Crystal & Symmetry & System & Theory & Result \\
\hline
Sr₂BiSbV₂O₁₀ & P1, triclinic & - & r2SCAN & calculated band-gap energy 2.66 eV \\
CsCu₃O₂ & P3̄m1, trigonal & Ni at the Cu position (Ni_{Cu}), 1/18 substitution & HSE06 & unit-cell edge length a 5.293 Å; length of lattice vector c 5.591 Å; ⟨d_NN⟩ (dopant site, 2-fold coordination) 1.814 Å; relative change in mean atomic volume 0.015 % \\